Computed values

* Cs2CuAuI6 (I4/mmm), (100) surface, 16.1 Å film: r²SCAN+D4 calculated lowest direct bandgap 1.083 eV